Calculated properties

compound; space group; case; functional; remark; result; expt.
CoFeMnNi; Pmmm; ε = +2% along [100], all other strain components zero; GGA-PBEsol; -; "average nearest-neighbor distance 2.451 angstrom; smallest first-neighbour distance of cobalt 2.451 angstrom; maximum distance from Co to its first-shell neighbors 2.474 angstrom"; -
Cd2Zn2S3Se; P3m1; +2.4% uniaxial strain along [1-100]; r²SCAN; -; computed lowest direct band-gap energy E_dir 1.180 eV; -
AlLaNb2O8; Cm; -; GGA-PBEsol; doubtful: it includes the strain energy of another functional's geometry; E_f -2.9 eV atom⁻¹; -
Ba2NbO6Zr; P4/mmm; -; GGA-PBE; -; "a-axis lattice constant 4.170 angstrom; cell length c 8.359 angstrom; D_calc 6.338 g/cc; average nearest-neighbor distance 2.243 angstrom; smallest first-neighbour distance of oxygen 2.041 angstrom; maximum distance from O to its first-shell neighbors 2.138 angstrom"; -
Fe2Rh3In; P-3m1; -0.5% biaxial strain in the (11-20) plane; GGA-PBEsol; -; "a-axis lattice constant 4.276 angstrom; cell length c 5.296 angstrom; D_calc 10.55 g/cc; average nearest-neighbor distance 2.566 angstrom; smallest first-neighbour distance of rhodium 2.534 angstrom; maximum distance from Rh to its first-shell neighbors 3.183 angstrom"; -
BiClLiP; Pmn21; -; GGA-PBEsol; -; E_f -0.8 eV atom⁻¹; -
GePb; F-43m; fixed SnGe cell; PET-OMAD-S (machine-learned potential); -; bulk modulus K 66 GPa; -
Hf2N4Si; I-42d; -; optB86b-vdW; -; electron effective mass 0.57 m0; -
yttrium niobate; I-4m2; -; GGA-PBEsol; without LO-TO splitting; highest optical phonon frequency at Γ 688 cm⁻¹; YNbO4 (M fergusonite (monoclinic), C2/c): highest zone-centre phonon 815 cm⁻¹ (powder, Raman-active modes only, Raman spectroscopy)
Y3Sc2GaN6; Cm; -; r²SCAN; -; computed lowest direct band-gap energy E_dir 1.008 eV; -
Mo2S8VW; Imm2; -1.2% biaxial strain parallel to (010); GFN1-xTB (tight binding); doubtful: it relaxed to a cell whose proportions differ from the given one's by over 8%; mean atomic volume 17 Å³ per atom; -
GaIn2P3; Imm2; under uniaxial strain of +0.8% in the [010] direction; GGA-PBE; -; electron effective mass 0.07 m0; -